Calculated properties

formula, space group, case, method, remark, substitution energy E_sub [eV]
AuK₅P₂, P6₃/mmc, "potassium-site rubidium (next to 7 K and 4 P), 1 out of 30", PET-MAD-S 1.6 (machine-learned potential), -, 0.07
Al₄As₆GaIn, Pm, "aluminum-site zinc (site 2 of 4), 1 out of 16", r²SCAN+D3(BJ), doubtful: it includes the strain energy of another functional's geometry, 1.24
TaSnS2Se2, P-3m1, "N substituting for S, 1 in 8", DFT-PBEsol, doubtful: it includes the strain energy of another functional's geometry, 1.97
NpPd₂Si₂, I4/mmm, "silicon-site antimony, 1 out of 10", DFT (r2SCAN), not the ground state; doubtful: it includes the strain energy of another functional's geometry, 0.52
NiSi, Pmmn, "silicon-site zinc, 1 out of 16", DFT-PBEsol, -, 0.41
Ti2GaN, P63/mmc, "Zr substituting for Ti, 1 in 16", OFR2, doubtful: it includes the strain energy of another functional's geometry, 0.44
Cu3Au-type Ir₃V, -, "vanadium-site cadmium, 1 out of 8", r²SCAN+SOC, -, 2.62
Li3SrNb4O12, Im-3, "S substituting for O, 1 in 24", r²SCAN+D3(BJ)-ATM, -, 4.05
Nb₅Se₄, I4/m, "niobium-site iron (7-fold site), 1 out of 15", DFT (r2SCAN), -, 1.11
Ga₅In₃S₃Se₅, P3m1, "selenium-site arsenic (site 5 of 5), 1 out of 15", DFT (LDA), doubtful: it includes the strain energy of another functional's geometry, 1.80
HfS₈Ti₂Zr, -, "titanium-site scandium in a sheet, 1 out of 6", hybrid DFT (HSE06), doubtful: it includes the strain energy of another functional's geometry, 0.03
Pd₃Se₂, R3, "selenium-site phosphorus, 1 out of 14", hybrid DFT (HSE06), -, -0.15
Cu2ZnSnSe4, I-42m, "Al substituting for Cu, 1 in 8", vdW-DF, doubtful: it includes the strain energy of another functional's geometry, -1.25
Ge₃Si₈Sn₃, R3m, "germanium-site hydrogen (site 3 of 3), 1 out of 9", r²SCAN+rVV10, -, 1.97
Cd₄Hg₃MgS₈, P3m1, "mercury-site zinc (site 3 of 3), 1 out of 9", r²SCAN+D3(BJ), -, -1.46
B₂C₂Ca, I4/mcm, "calcium-site indium, 1 out of 8", r²SCAN+rVV10, doubtful: it includes the strain energy of another functional's geometry, 4.60
L12 InPt₃, Pm3̄m, "indium-site copper, 1 out of 8", hybrid DFT (HSE06), -, 1.85
As₂Te₃, P1̄, "arsenic-site silicon, 1 out of 18", HSE06+D3(BJ), -, 0.25
D03 Fe₃Si, -, "silicon-site nickel, 1 out of 8", PET-OMat-S (machine-learned potential), -, 1.87
Al₄IrSi₂Y, P4/mmm, "aluminum-site zinc, 1 out of 16", PET-OMat-S (machine-learned potential), -, 0.34
As₄Ga₄In₃P₃, R3m, "indium-site germanium (next to 4 As), 1 out of 9", r²SCAN+D3(BJ)-ATM, "doubtful: the k-mesh, or the interpolation on it, may be too coarse", 1.07
AgBiF4, I41md, "Pb substituting for Bi, 1 in 4", DFT-PBEsol, -, 0.98
Ca8Sb5Te, I-4, "Sn substituting for Sb (site 1 of 2), 1 in 10", PET-OMat-S (machine-learned potential), -, 1.29
O₃W, P4̄2₁m, "tungsten-site zirconium, 1 out of 8", DFT-PBEsol, -, 0.87